Relaxed structures from a DFT study of interstitial O near the interface of SiO2 on 4H-SiC(11-20)

They can include metastable forms and reference structures, such as a clean host or a free molecule. Learned potentials proposed many of the starting structures, and made any amorphous part.

A periodic cell (C80H4O58Si106, charge +2), relaxed in r2SCAN:
248
Lattice="10.6618 0 0 0 10.0772 0 0.455 0.5969 26.1351" pbc="T T T"
C 8.098 2.126 0.498
Si 2.795 0.183 0.614
C 2.806 2.097 0.587
C 4.551 7.093 0.644
Si 6.343 7.636 0.64
C 6.415 9.53 0.59
Si 8.114 0.227 0.686
Si 6.324 2.737 0.738
Si 4.567 5.201 0.684
C 10.047 7.236 0.716
C 1.081 9.531 0.744
Si 1.006 2.65 0.752
C 0.928 4.546 0.759
C 6.333 4.609 0.783
Si 9.918 5.366 0.753
Si 1.173 7.682 0.864
Si 5.442 0.164 2.133
Si 9.012 2.742 2.108
Si 0.116 0.185 2.208
C 0.109 2.068 2.248
C 5.454 2.052 2.233
Si 3.69 2.685 2.166
C 3.68 4.567 2.21
C 9.022 4.633 2.241
C 7.267 7.119 2.201
Si 3.715 7.727 2.228
Si 9.042 7.784 2.207
C 3.669 9.631 2.184
C 9.007 9.67 2.208
Si 1.907 5.176 2.261
Si 7.244 5.236 2.273
C 1.979 7.047 2.353
Si 2.795 0.18 3.728
Si 8.121 0.207 3.732
C 2.787 2.071 3.728
C 8.127 2.099 3.701
Si 4.573 5.212 3.742
Si 6.374 7.744 3.735
C 6.351 9.628 3.703
Si 1.006 2.692 3.773
Si 6.345 2.694 3.75
C 1.011 4.573 3.798
C 6.344 4.583 3.782
Si 9.905 5.225 3.774
C 4.607 7.111 3.756
C 9.911 7.126 3.763
Si 1.03 7.731 3.8
C 1.022 9.621 3.751
Si 0.128 0.178 5.288
Si 5.458 0.177 5.255
C 0.124 2.069 5.315
C 5.457 2.068 5.293
Si 3.679 2.693 5.269
Si 9.013 2.704 5.263
C 3.681 4.582 5.28
C 9.015 4.59 5.307
Si 1.908 5.213 5.311
Si 7.24 5.218 5.292
C 1.916 7.109 5.333
C 7.249 7.114 5.286
Si 3.693 7.736 5.279
Si 9.019 7.744 5.288
C 3.683 9.624 5.28
C 9.009 9.634 5.283
Si 2.791 0.177 6.816
Si 8.124 0.18 6.814
C 2.789 2.069 6.83
C 8.124 2.074 6.821
Si 1.013 2.695 6.844
Si 6.347 2.696 6.815
C 6.349 4.583 6.825
Si 4.574 5.214 6.793
Si 9.907 5.218 6.83
C 4.578 7.11 6.82
C 9.908 7.114 6.838
Si 1.021 7.736 6.846
Si 6.354 7.737 6.806
C 1.015 9.624 6.843
C 6.347 9.624 6.813
C 1.017 4.583 6.859
C 3.68 4.577 8.322
Si 7.248 5.214 8.335
Si 3.684 7.739 8.338
Si 5.457 10.249 8.345
C 5.453 2.065 8.368
C 10.789 2.073 8.408
Si 3.676 2.691 8.359
Si 9.014 2.697 8.355
C 9.022 4.584 8.374
Si 1.91 5.215 8.38
C 1.911 7.111 8.394
C 7.245 7.108 8.353
Si 9.02 7.734 8.361
C 3.678 9.626 8.374
C 9.012 9.623 8.368
Si 10.789 10.256 8.376
Si 4.569 5.213 9.809
C 2.778 2.062 9.935
C 8.125 2.067 9.913
Si 1.012 2.7 9.946
Si 6.347 2.691 9.879
C 6.356 4.579 9.872
Si 9.929 5.211 9.894
C 4.574 7.114 9.875
C 9.916 7.104 9.914
Si 1.018 7.735 9.916
Si 6.36 7.729 9.87
C 1.011 9.626 9.936
C 6.345 9.616 9.902
Si 8.129 10.246 9.896
Si 2.78 10.254 9.907
C 1.03 4.585 9.952
C 3.664 4.568 11.316
C 5.421 2.045 11.435
Si 9.027 2.686 11.434
C 9.068 4.57 11.44
Si 7.316 5.196 11.356
C 7.285 7.083 11.402
Si 3.661 7.748 11.381
Si 9.049 7.729 11.444
C 9.026 9.614 11.445
Si 5.436 10.23 11.422
C 10.801 2.082 11.542
Si 3.654 2.695 11.454
Si 1.899 5.226 11.502
C 1.896 7.119 11.481
C 3.656 9.641 11.482
Si 10.801 10.26 11.48
Si 4.718 5.209 12.632
C 6.407 4.546 12.845
C 4.633 7.036 12.822
Si 6.367 2.68 12.889
Si 6.371 7.688 12.889
C 6.344 9.555 12.936
C 8.081 2.017 12.957
Si 9.882 5.224 13.012
C 9.905 7.111 13.047
Si 1.031 7.754 13.03
Si 8.106 10.201 12.956
C 2.78 2.136 13.145
Si 0.976 2.736 13.132
C 1.003 9.646 13.058
Si 2.786 10.271 13.066
C 1.041 4.632 13.158
O 4.042 4.55 13.93
Si 3.785 7.572 14.318
Si 8.891 2.707 14.443
Si 7.098 5.195 14.432
C 5.597 1.793 14.466
C 8.86 4.586 14.492
C 7.14 7.065 14.479
Si 8.904 7.69 14.538
C 3.768 9.439 14.516
C 8.942 9.542 14.488
Si 5.556 9.978 14.542
C 10.634 2.044 14.638
Si 3.425 3.184 14.567
C 2.022 7.191 14.575
Si 10.663 10.213 14.558
Si 1.689 5.366 14.861
O 4.691 2.267 15.244
H 8.445 9.947 15.378
O 6.055 4.747 15.663
O 4.671 6.917 15.748
O 3.137 9.438 15.832
O 8.292 2.269 15.928
C 2.913 4.32 15.904
O 6.129 9.26 15.894
O 0.588 9.483 15.902
O 10.836 2.514 16.043
O 0.532 5.277 15.959
Si 9.61 5.356 16.015
O 9.352 6.973 15.966
Si 6.312 7.649 16.021
Si 1.804 8.421 16.006
Si 4.569 5.184 16.231
H 2.413 4.023 16.821
Si 9.46 2.792 16.977
O 9.21 4.396 17.263
O 1.732 7.568 17.352
O 6.888 7.298 17.472
O 4.634 5.26 17.811
O 9.487 2.031 18.353
Si 7.178 8.031 18.949
O 8.633 8.758 18.927
Si 1.8 7.754 18.97
O 3.972 2.955 19.062
O 5.908 9.019 19.101
Si 4.68 4.399 19.18
O 3.354 8.113 19.195
O 0.645 8.823 19.333
O 3.876 0.457 19.545
O 6.229 4.208 19.513
O 1.55 6.403 19.818
Si 4.468 9.081 19.845
Si 9.316 2.042 19.969
Si 9.849 9.116 19.979
Si 3.391 1.858 20.113
O 1.792 2.054 20.185
O 7.19 7.027 20.188
O 3.896 5.256 20.265
O 9.751 0.577 20.415
O 7.8 2.353 20.386
O 10.223 3.147 20.698
Si 6.984 3.661 20.84
Si 2.505 5.704 20.944
Si 1.043 2.962 21.305
O 7.846 4.882 21.417
O 9.711 8.325 21.365
O 4.631 8.677 21.394
O 1.709 4.423 21.486
O 3.831 1.959 21.655
Si 7.194 6.337 21.663
O 5.93 3.332 21.984
O 2.991 6.713 22.114
O 5.665 6.378 22.204
Si 4.434 7.418 22.407
Si 5.023 2.224 22.696
O 1.056 2.259 22.774
O 8.108 7.019 22.799
Si 9.002 8.359 22.817
O 5.876 0.893 22.96
O 8.016 9.603 23.084
Si 7.182 0.655 23.892
O 8.046 2.031 23.908
O 4.468 7.971 23.913
O 10.165 8.308 23.942
O 10.037 3.739 23.998
O 4.46 2.807 24.073
Si 0.859 3.115 24.142
O 2.207 4.029 24.333
O 7.593 4.568 24.41
Si 8.637 3.303 24.715
Si 3.614 3.667 25.123
Si 3.973 8.389 25.377
Si 10.308 8.997 25.389
O 6.473 10.453 25.352
O 4.318 5.093 25.5
Si 7.773 5.805 25.475
O 7.459 7.431 25.453
O 0.974 9.974 25.521
O 3.872 10.024 25.481
O 9.153 10.128 25.503
O 0.749 2.457 25.625
O 9.385 5.652 25.646
H 6.007 2.884 25.714
O 2.484 7.767 25.684
H 1.91 5.536 26.021

A periodic cell (C80H4O58Si106), relaxed in r2SCAN:
248
Lattice="10.6618 0 0 0 10.0772 0 0.455 0.5969 26.1351" pbc="T T T"
C 8.103 2.123 0.498
Si 2.8 0.175 0.616
C 2.814 2.092 0.583
C 4.557 7.09 0.644
Si 6.349 7.633 0.646
C 6.419 9.527 0.595
Si 8.119 0.222 0.691
Si 6.329 2.734 0.741
Si 4.573 5.198 0.691
C 10.052 7.232 0.714
C 1.085 9.525 0.743
Si 1.014 2.646 0.758
C 0.933 4.543 0.761
C 6.34 4.607 0.785
Si 9.923 5.363 0.759
Si 1.179 7.681 0.866
Si 5.447 0.16 2.14
Si 9.018 2.739 2.115
Si 0.123 0.182 2.209
C 5.46 2.048 2.23
C 0.115 2.065 2.248
Si 3.696 2.681 2.171
C 3.686 4.564 2.212
C 9.027 4.631 2.242
C 7.273 7.116 2.201
Si 3.72 7.723 2.233
Si 9.048 7.78 2.211
C 3.674 9.627 2.183
C 9.012 9.667 2.207
Si 1.912 5.173 2.269
Si 7.25 5.233 2.28
C 1.983 7.043 2.352
Si 2.8 0.177 3.735
Si 8.127 0.203 3.738
C 2.792 2.068 3.725
C 8.132 2.097 3.697
Si 6.38 7.741 3.742
C 1.026 9.618 3.749
C 6.356 9.625 3.702
Si 1.011 2.689 3.78
Si 6.35 2.691 3.755
C 1.016 4.571 3.798
C 6.349 4.581 3.781
Si 4.578 5.209 3.752
Si 9.911 5.221 3.782
C 4.612 7.109 3.755
C 9.916 7.123 3.762
Si 1.036 7.728 3.805
Si 0.133 0.175 5.296
Si 5.463 0.175 5.263
C 0.129 2.066 5.312
C 5.462 2.067 5.284
Si 3.684 2.69 5.277
Si 9.017 2.7 5.271
C 3.685 4.58 5.281
C 9.02 4.588 5.306
Si 1.912 5.21 5.321
Si 7.244 5.215 5.301
C 1.92 7.106 5.332
C 7.253 7.112 5.284
Si 3.698 7.733 5.288
Si 9.024 7.741 5.296
C 3.687 9.622 5.279
C 9.014 9.632 5.28
Si 2.797 0.175 6.827
Si 8.128 0.178 6.823
C 2.794 2.067 6.825
C 8.128 2.072 6.814
Si 6.349 2.692 6.821
C 6.353 4.582 6.823
Si 4.578 5.211 6.807
Si 9.91 5.215 6.841
C 4.582 7.108 6.818
C 9.912 7.111 6.836
Si 6.358 7.735 6.817
C 1.019 9.622 6.84
C 6.351 9.621 6.808
Si 1.018 2.692 6.854
C 1.021 4.58 6.857
Si 1.026 7.733 6.856
C 3.684 4.575 8.325
Si 7.248 5.211 8.349
C 5.46 2.065 8.351
C 10.794 2.072 8.401
Si 3.683 2.686 8.37
Si 9.017 2.693 8.366
C 9.024 4.582 8.371
Si 1.913 5.211 8.393
C 1.913 7.109 8.391
C 7.247 7.107 8.35
Si 3.687 7.738 8.351
Si 9.021 7.732 8.372
C 3.681 9.625 8.372
C 9.016 9.62 8.364
Si 5.462 10.25 8.356
Si 10.792 10.254 8.386
Si 4.572 5.209 9.83
C 2.787 2.063 9.928
C 8.129 2.065 9.9
Si 6.342 2.685 9.892
C 1.032 4.583 9.948
C 6.357 4.577 9.867
Si 9.928 5.207 9.908
C 4.574 7.113 9.874
C 9.916 7.101 9.913
Si 1.019 7.734 9.926
Si 6.36 7.731 9.883
C 1.014 9.623 9.932
C 6.345 9.617 9.896
Si 8.127 10.246 9.905
Si 2.787 10.256 9.925
Si 1.021 2.695 9.956
C 3.665 4.564 11.325
C 5.443 2.059 11.41
Si 9.025 2.675 11.445
C 9.063 4.566 11.436
Si 7.301 5.184 11.377
C 7.278 7.079 11.401
Si 3.664 7.75 11.396
C 9.024 9.612 11.442
Si 5.441 10.253 11.443
C 10.81 2.081 11.529
Si 3.677 2.681 11.474
Si 1.902 5.219 11.512
C 1.894 7.116 11.477
Si 9.038 7.728 11.452
C 3.658 9.641 11.487
Si 10.798 10.26 11.487
Si 4.717 5.193 12.663
C 6.401 4.53 12.848
C 4.627 7.029 12.823
C 8.089 2.015 12.93
Si 6.361 7.711 12.894
C 6.337 9.561 12.934
Si 6.317 2.622 12.993
Si 9.874 5.212 13.017
C 9.896 7.105 13.046
Si 1.025 7.752 13.034
Si 8.082 10.209 12.961
C 2.792 2.135 13.139
Si 0.998 2.729 13.131
C 1.032 4.626 13.143
C 1 9.644 13.052
Si 2.798 10.283 13.094
O 4.035 4.533 13.955
Si 3.776 7.59 14.314
Si 7.087 5.189 14.427
C 5.636 1.831 14.483
Si 8.857 2.678 14.455
C 8.847 4.572 14.494
C 7.134 7.066 14.468
Si 8.885 7.694 14.535
C 3.751 9.429 14.521
C 8.936 9.542 14.483
Si 5.512 10.139 14.525
C 10.638 2.046 14.626
Si 3.505 3.097 14.634
C 2.011 7.176 14.561
Si 10.655 10.211 14.551
Si 1.699 5.345 14.84
O 4.708 2.377 15.439
H 8.422 9.952 15.362
O 6.079 4.794 15.688
O 4.654 6.915 15.728
C 2.888 4.33 15.891
O 0.52 5.295 15.923
O 6.077 9.275 15.855
O 3.122 9.389 15.865
O 0.573 9.466 15.893
O 8.366 2.252 15.983
O 10.904 2.516 16.024
Si 9.603 5.356 15.998
O 9.33 6.972 15.969
Si 6.271 7.685 15.977
Si 1.789 8.399 15.988
Si 4.553 5.155 16.18
H 2.391 4.052 16.816
Si 9.548 2.802 16.965
O 9.262 4.399 17.274
O 6.855 7.336 17.45
O 1.686 7.559 17.356
O 4.61 5.265 17.78
O 9.627 2.06 18.364
Si 7.153 8.051 18.907
O 8.612 8.781 18.926
Si 1.771 7.757 18.955
O 3.986 2.949 19.062
Si 4.658 4.414 19.134
O 5.888 9.041 19.117
O 3.328 8.103 19.209
O 0.631 8.84 19.345
O 6.203 4.254 19.51
O 3.829 0.451 19.563
O 1.514 6.42 19.834
Si 4.442 9.08 19.837
Si 9.339 2.062 19.948
Si 9.828 9.134 19.969
Si 3.387 1.872 20.106
O 1.79 2.086 20.195
O 3.86 5.246 20.242
O 7.179 7.05 20.163
O 7.809 2.393 20.305
O 9.721 0.589 20.43
O 10.21 3.149 20.755
Si 6.986 3.681 20.798
Si 2.487 5.714 20.932
Si 1.041 2.978 21.322
O 7.845 4.9 21.394
O 9.699 8.338 21.361
O 4.612 8.685 21.395
O 1.69 4.445 21.511
Si 7.185 6.353 21.627
O 3.836 1.976 21.65
O 5.97 3.315 21.97
O 2.987 6.71 22.112
O 5.657 6.381 22.182
Si 4.427 7.42 22.396
Si 5.035 2.235 22.682
O 1.077 2.26 22.787
O 8.089 7.028 22.782
Si 8.991 8.363 22.809
O 5.87 0.897 22.97
O 8.008 9.607 23.09
Si 7.178 0.659 23.897
O 8.049 2.031 23.91
O 4.468 7.961 23.91
O 10.152 8.305 23.939
O 10.044 3.734 24.004
O 4.474 2.832 24.057
Si 0.868 3.114 24.15
O 2.213 4.032 24.342
O 7.602 4.568 24.411
Si 8.642 3.301 24.72
Si 3.624 3.666 25.124
Si 3.978 8.381 25.376
Si 10.31 8.993 25.387
O 6.474 10.457 25.358
O 4.326 5.093 25.503
Si 7.779 5.802 25.479
O 7.463 7.428 25.454
O 0.975 9.968 25.512
O 3.876 10.017 25.478
O 9.153 10.124 25.504
O 0.757 2.454 25.63
O 9.391 5.65 25.649
H 6.016 2.89 25.711
O 2.489 7.762 25.683
H 1.916 5.533 26.025

A periodic cell (C80H4O58Si106, charge +2), relaxed in HSE06:
248
Lattice="10.6618 0 0 0 10.0772 0 0.455 0.5969 26.1351" pbc="T T T"
C 8.099 2.119 0.523
Si 2.79 0.169 0.631
C 2.808 2.086 0.601
C 6.412 9.523 0.601
Si 8.112 0.217 0.707
Si 4.568 5.193 0.706
C 4.551 7.084 0.657
C 10.049 7.227 0.732
Si 6.343 7.625 0.659
Si 1.01 2.642 0.767
Si 6.325 2.732 0.759
C 0.93 4.538 0.778
C 6.333 4.601 0.811
Si 9.921 5.359 0.777
C 1.074 9.521 0.754
Si 1.175 7.677 0.882
Si 5.443 0.153 2.144
Si 9.013 2.734 2.125
Si 0.118 0.177 2.217
C 5.454 2.041 2.248
Si 3.691 2.674 2.179
C 3.68 4.557 2.227
C 7.27 7.111 2.216
Si 3.716 7.718 2.239
Si 9.044 7.776 2.22
C 3.67 9.622 2.196
C 9.008 9.662 2.224
C 0.108 2.06 2.261
C 9.023 4.625 2.26
Si 1.909 5.167 2.277
Si 7.247 5.229 2.293
C 1.982 7.036 2.368
Si 2.795 0.172 3.736
Si 8.121 0.199 3.742
C 2.786 2.062 3.738
C 8.127 2.091 3.712
Si 6.377 7.737 3.744
C 6.352 9.62 3.713
Si 1.007 2.684 3.782
Si 6.345 2.685 3.761
C 1.012 4.565 3.81
C 6.344 4.574 3.796
Si 4.575 5.204 3.752
Si 9.909 5.218 3.787
C 4.61 7.103 3.765
C 9.914 7.118 3.773
Si 1.032 7.724 3.808
C 1.023 9.613 3.76
Si 0.128 0.171 5.292
Si 5.458 0.17 5.259
C 0.123 2.061 5.321
C 5.456 2.061 5.299
Si 3.679 2.686 5.273
Si 9.013 2.696 5.268
C 3.681 4.575 5.286
C 9.016 4.582 5.316
Si 1.91 5.206 5.316
Si 7.242 5.211 5.299
C 1.92 7.101 5.34
C 7.253 7.107 5.293
Si 3.695 7.728 5.282
Si 9.021 7.737 5.293
C 3.684 9.616 5.286
C 9.01 9.627 5.289
Si 2.792 0.17 6.816
Si 8.124 0.174 6.815
C 2.788 2.062 6.832
C 8.122 2.068 6.824
Si 1.013 2.689 6.845
Si 6.346 2.689 6.817
C 6.35 4.576 6.829
Si 4.577 5.208 6.794
Si 9.91 5.212 6.832
C 4.582 7.103 6.821
C 9.912 7.107 6.84
Si 1.024 7.73 6.847
Si 6.356 7.73 6.807
C 1.017 9.618 6.844
C 6.349 9.617 6.814
C 1.018 4.576 6.862
C 3.682 4.571 8.319
Si 7.25 5.208 8.333
Si 3.686 7.734 8.334
Si 5.457 10.244 8.341
C 5.452 2.059 8.367
C 10.788 2.067 8.406
Si 3.676 2.685 8.355
Si 9.014 2.691 8.352
C 9.023 4.579 8.374
Si 1.913 5.21 8.378
C 1.916 7.105 8.393
C 7.249 7.102 8.351
Si 9.023 7.729 8.359
C 3.68 9.62 8.371
C 9.014 9.617 8.366
Si 10.789 10.25 8.372
Si 4.572 5.21 9.8
C 2.777 2.057 9.928
C 8.124 2.062 9.908
Si 1.012 2.696 9.939
Si 6.346 2.687 9.872
C 1.032 4.581 9.947
C 6.357 4.574 9.868
Si 9.932 5.206 9.886
C 4.579 7.109 9.869
C 9.921 7.099 9.909
Si 1.021 7.731 9.909
Si 6.363 7.724 9.864
C 1.013 9.621 9.929
C 6.347 9.612 9.896
Si 8.13 10.242 9.888
Si 2.781 10.25 9.898
C 3.665 4.564 11.305
Si 7.322 5.194 11.343
C 5.419 2.041 11.429
Si 3.653 2.692 11.442
Si 9.029 2.682 11.424
C 9.072 4.566 11.431
C 7.291 7.08 11.393
Si 3.664 7.746 11.369
Si 9.054 7.726 11.433
C 9.028 9.611 11.434
Si 5.436 10.227 11.409
C 10.801 2.079 11.532
Si 1.901 5.223 11.491
C 1.9 7.116 11.473
C 3.657 9.639 11.472
Si 10.802 10.257 11.467
Si 4.724 5.211 12.611
C 6.411 4.545 12.831
C 4.639 7.036 12.806
C 8.082 2.014 12.945
Si 6.376 2.684 12.863
Si 6.375 7.686 12.874
C 6.346 9.553 12.921
Si 8.109 10.197 12.94
Si 9.887 5.223 12.996
C 9.911 7.109 13.034
Si 1.036 7.753 13.018
C 1.007 9.645 13.042
Si 2.788 10.266 13.05
C 2.779 2.135 13.127
Si 0.972 2.731 13.116
C 1.046 4.629 13.144
O 4.046 4.562 13.915
Si 3.79 7.571 14.3
C 5.587 1.791 14.444
Si 8.899 2.708 14.425
Si 7.103 5.197 14.414
Si 3.415 3.199 14.532
C 8.864 4.586 14.472
C 7.143 7.065 14.465
Si 8.907 7.687 14.519
C 3.763 9.438 14.504
C 8.944 9.54 14.47
Si 5.553 9.961 14.522
Si 10.665 10.212 14.537
C 10.638 2.046 14.627
C 2.027 7.192 14.562
Si 1.693 5.369 14.841
O 4.685 2.253 15.197
H 8.448 9.945 15.36
O 6.057 4.745 15.637
O 4.678 6.916 15.727
O 3.138 9.439 15.805
O 8.299 2.273 15.908
C 2.917 4.32 15.88
O 0.539 5.281 15.939
O 9.351 6.969 15.944
O 6.131 9.258 15.873
O 0.594 9.484 15.875
O 10.833 2.517 16.01
Si 9.618 5.357 15.991
Si 6.313 7.649 16.007
Si 1.808 8.427 15.991
Si 4.574 5.183 16.205
H 2.419 4.017 16.796
Si 9.466 2.799 16.953
O 9.216 4.399 17.235
O 1.732 7.593 17.346
O 6.883 7.315 17.461
O 4.642 5.246 17.782
O 9.507 2.051 18.333
Si 7.159 8.042 18.944
O 8.604 8.78 18.934
Si 1.772 7.78 18.965
O 3.963 2.974 19.07
O 5.878 9.01 19.097
Si 4.667 4.417 19.17
O 3.313 8.159 19.211
O 0.605 8.835 19.314
O 6.207 4.234 19.529
O 3.895 0.487 19.559
O 1.525 6.432 19.816
Si 9.322 2.069 19.946
Si 4.449 9.098 19.856
Si 9.823 9.138 19.979
Si 3.4 1.879 20.131
O 1.803 2.064 20.209
O 3.868 5.295 20.224
O 7.18 7.037 20.177
O 7.808 2.398 20.346
O 9.733 0.602 20.396
O 10.235 3.162 20.683
Si 6.985 3.685 20.838
Si 2.489 5.73 20.929
Si 1.044 2.983 21.311
O 7.838 4.91 21.414
O 9.703 8.367 21.375
O 4.614 8.693 21.402
O 1.707 4.446 21.475
O 3.851 1.987 21.665
Si 7.184 6.362 21.657
O 5.961 3.328 21.997
O 2.983 6.725 22.103
O 5.655 6.403 22.193
Si 4.42 7.433 22.41
Si 5.039 2.239 22.713
O 1.052 2.291 22.78
O 8.095 7.049 22.786
Si 8.998 8.381 22.828
O 5.88 0.907 22.993
O 8.015 9.62 23.109
Si 7.185 0.664 23.926
O 8.051 2.033 23.947
O 4.446 7.967 23.921
O 10.037 3.739 24.03
O 10.157 8.315 23.954
O 4.47 2.829 24.081
Si 0.86 3.123 24.162
O 2.21 4.028 24.358
O 7.597 4.564 24.445
Si 8.643 3.304 24.752
Si 3.616 3.664 25.143
Si 3.966 8.379 25.392
Si 10.308 8.993 25.405
O 6.479 10.454 25.382
O 4.319 5.085 25.528
Si 7.775 5.794 25.51
O 7.458 7.415 25.478
O 0.969 9.965 25.546
O 3.871 10.011 25.501
O 9.148 10.116 25.528
O 0.757 2.454 25.638
H 6.008 2.885 25.732
O 9.384 5.638 25.678
O 2.482 7.76 25.704
H 1.909 5.53 26.04

A periodic cell (C80H4O58Si106, charge +1, net moment 1 μB), relaxed in HSE06:
248
Lattice="10.6618 0 0 0 10.0772 0 0.455 0.5969 26.1351" pbc="T T T"
C 8.101 2.118 0.524
Si 2.792 0.166 0.632
C 2.812 2.084 0.6
C 6.414 9.521 0.603
Si 8.114 0.215 0.711
Si 4.571 5.192 0.711
C 4.553 7.082 0.657
C 10.051 7.226 0.731
Si 6.346 7.624 0.661
Si 1.014 2.641 0.771
Si 6.327 2.73 0.761
C 0.933 4.537 0.78
C 6.336 4.6 0.813
Si 9.923 5.357 0.781
C 1.076 9.519 0.752
Si 1.177 7.675 0.884
Si 5.445 0.151 2.148
Si 9.016 2.732 2.129
Si 0.121 0.174 2.22
C 5.457 2.039 2.247
Si 3.693 2.672 2.182
C 3.683 4.555 2.228
C 7.273 7.11 2.216
Si 3.718 7.716 2.242
Si 9.047 7.774 2.223
C 3.671 9.62 2.196
C 9.011 9.66 2.224
C 0.112 2.058 2.261
C 9.025 4.623 2.261
Si 1.911 5.165 2.281
Si 7.25 5.227 2.297
C 1.984 7.035 2.367
Si 2.797 0.17 3.741
Si 8.124 0.197 3.747
C 2.789 2.061 3.737
C 8.129 2.09 3.711
Si 6.379 7.735 3.749
C 6.354 9.618 3.712
Si 1.009 2.682 3.786
Si 6.347 2.683 3.764
C 1.014 4.563 3.811
C 6.347 4.573 3.796
Si 4.577 5.202 3.758
Si 9.911 5.215 3.792
C 4.613 7.101 3.764
C 9.916 7.116 3.773
Si 1.034 7.722 3.812
C 1.025 9.611 3.759
Si 0.131 0.169 5.297
Si 5.461 0.168 5.264
C 0.126 2.059 5.321
C 5.459 2.059 5.296
Si 3.682 2.683 5.278
Si 9.015 2.694 5.274
C 3.684 4.573 5.287
C 9.018 4.581 5.316
Si 1.912 5.204 5.323
Si 7.244 5.209 5.305
C 1.922 7.099 5.339
C 7.255 7.105 5.292
Si 3.697 7.726 5.288
Si 9.024 7.735 5.298
C 3.686 9.615 5.285
C 9.012 9.625 5.288
Si 2.794 0.169 6.822
Si 8.127 0.172 6.82
C 2.791 2.06 6.83
C 8.125 2.066 6.821
Si 6.348 2.686 6.821
C 6.352 4.575 6.829
Si 4.579 5.206 6.802
Si 9.912 5.209 6.838
C 4.584 7.102 6.82
C 9.914 7.105 6.839
Si 6.358 7.728 6.813
C 1.019 9.616 6.843
C 6.351 9.615 6.812
Si 1.016 2.686 6.851
C 1.02 4.574 6.862
Si 1.026 7.727 6.853
C 3.684 4.569 8.321
Si 7.251 5.206 8.341
C 7.25 7.1 8.35
Si 3.688 7.732 8.341
Si 5.46 10.243 8.347
C 5.457 2.058 8.359
C 10.791 2.066 8.404
Si 3.68 2.681 8.363
Si 9.016 2.688 8.36
C 9.025 4.576 8.372
Si 1.915 5.207 8.385
C 1.917 7.103 8.391
Si 9.023 7.727 8.365
C 3.681 9.618 8.37
C 9.015 9.615 8.364
Si 10.791 10.248 8.378
Si 4.574 5.206 9.812
C 2.783 2.056 9.927
C 8.128 2.06 9.904
Si 1.017 2.691 9.946
Si 6.345 2.681 9.881
C 1.033 4.578 9.945
C 6.358 4.572 9.866
Si 9.932 5.203 9.894
C 4.579 7.107 9.867
C 9.921 7.096 9.908
Si 1.022 7.729 9.915
Si 6.364 7.723 9.87
C 1.014 9.619 9.927
C 6.347 9.61 9.892
Si 2.784 10.249 9.908
Si 8.129 10.241 9.893
C 3.667 4.56 11.309
C 5.433 2.047 11.414
Si 9.028 2.676 11.432
C 9.069 4.563 11.428
Si 7.313 5.185 11.356
C 7.287 7.075 11.392
Si 3.666 7.744 11.376
Si 9.048 7.723 11.437
C 9.026 9.608 11.432
Si 5.439 10.236 11.417
C 10.808 2.077 11.528
Si 3.666 2.683 11.455
Si 1.904 5.217 11.497
C 1.9 7.113 11.47
C 3.658 9.637 11.472
Si 10.8 10.255 11.471
Si 4.721 5.198 12.632
C 6.407 4.532 12.834
C 4.636 7.029 12.805
C 8.087 2.013 12.934
Si 6.347 2.647 12.919
Si 6.369 7.697 12.875
C 6.339 9.554 12.919
Si 8.095 10.201 12.942
Si 9.885 5.216 12.998
C 9.907 7.105 13.032
Si 1.034 7.749 13.02
C 1.004 9.642 13.038
C 2.796 2.132 13.128
Si 0.994 2.727 13.117
C 1.042 4.625 13.134
Si 2.791 10.271 13.06
O 4.033 4.553 13.928
Si 3.782 7.577 14.296
Si 8.893 2.695 14.428
Si 7.098 5.197 14.41
C 5.608 1.806 14.454
C 8.859 4.58 14.471
C 7.141 7.067 14.455
Si 8.898 7.689 14.516
C 3.749 9.426 14.499
C 8.94 9.54 14.466
Si 5.517 10.05 14.508
Si 10.661 10.21 14.532
C 10.648 2.046 14.621
Si 3.481 3.14 14.585
C 2.021 7.18 14.554
Si 1.702 5.351 14.828
O 4.717 2.35 15.321
H 8.435 9.946 15.35
O 6.073 4.78 15.652
O 4.667 6.917 15.715
O 6.101 9.27 15.841
O 3.124 9.417 15.813
O 8.341 2.264 15.931
C 2.902 4.32 15.874
O 0.534 5.289 15.917
O 9.339 6.969 15.944
O 0.581 9.47 15.87
O 10.872 2.515 16
Si 9.616 5.358 15.98
Si 6.289 7.671 15.978
Si 1.799 8.413 15.978
Si 4.564 5.169 16.178
H 2.408 4.03 16.795
Si 9.514 2.804 16.944
O 9.245 4.401 17.238
O 1.711 7.59 17.347
O 6.863 7.345 17.444
O 4.627 5.253 17.765
O 9.58 2.067 18.337
Si 7.145 8.056 18.918
O 8.593 8.794 18.932
Si 1.757 7.784 18.955
O 3.959 2.977 19.068
Si 4.652 4.428 19.144
O 5.869 9.026 19.107
O 3.301 8.155 19.218
O 0.599 8.846 19.318
O 6.189 4.254 19.525
O 3.87 0.486 19.564
O 1.506 6.443 19.823
Si 9.333 2.082 19.934
Si 4.435 9.101 19.85
Si 9.812 9.15 19.971
Si 3.394 1.888 20.125
O 1.798 2.077 20.216
O 3.851 5.295 20.211
O 7.174 7.049 20.158
O 7.812 2.421 20.302
O 9.717 0.611 20.402
O 10.226 3.164 20.713
Si 6.984 3.696 20.813
Si 2.479 5.737 20.921
Si 1.042 2.992 21.319
O 7.835 4.921 21.397
O 9.699 8.377 21.372
O 4.6 8.703 21.402
O 1.698 4.457 21.486
Si 7.179 6.373 21.632
O 3.855 1.997 21.66
O 5.983 3.32 21.99
O 2.98 6.726 22.101
O 5.651 6.41 22.178
Si 4.415 7.436 22.402
Si 5.045 2.246 22.704
O 1.062 2.293 22.788
O 8.086 7.055 22.772
Si 8.992 8.383 22.821
O 5.876 0.911 22.999
O 8.011 9.622 23.113
Si 7.182 0.666 23.928
O 8.053 2.033 23.95
O 4.445 7.962 23.919
O 10.04 3.738 24.035
O 10.148 8.313 23.953
O 4.475 2.842 24.072
Si 0.865 3.124 24.166
O 2.212 4.032 24.364
O 7.602 4.563 24.446
Si 8.645 3.302 24.756
Si 3.621 3.664 25.143
Si 3.969 8.375 25.39
Si 10.307 8.989 25.405
O 6.48 10.455 25.385
O 4.322 5.085 25.53
Si 7.778 5.793 25.512
O 7.46 7.413 25.478
O 0.969 9.962 25.544
O 3.872 10.008 25.5
O 9.149 10.115 25.529
O 0.761 2.453 25.64
H 6.012 2.889 25.731
O 9.387 5.638 25.68
O 2.483 7.757 25.703
H 1.912 5.529 26.043
